Calculated properties

formula, space group, system, functional, remark, result
Al₃Ti, "I4/mmm, #139", Zr substituting for Ti, optB86b-vdW on r2SCAN geometries, not checked against measurements, solution energy of Zr relative to bulk Zr and bulk Ti -0.12 eV
low-density amorphous SiO₂, -, one CO2 molecule, transition-state theory on rev-vdW-DF2 on r2SCAN+rVV10 geometries, "not checked against measurements; the glass is a bond-switching model; uncertain by an order of magnitude or more; a real film may be far more permeable; in some cells what the saddle joins is unconfirmed, or a lower path may be missing, or the top is approximate, as no saddle converged, or one of the path's saddles is unconfirmed, so the barrier may be too low", "log₁₀[P/(mol m⁻¹ s⁻¹ Pa⁻¹)] for the dilute gas at 200 °C, 5-cell median -13.7; log₁₀[P/(mol m⁻¹ s⁻¹ Pa⁻¹)] for the dilute gas at 400 °C, 5-cell median -14.0; log₁₀[P/(mol m⁻¹ s⁻¹ Pa⁻¹)] for the dilute gas at 900 °C, 5-cell median -14.2"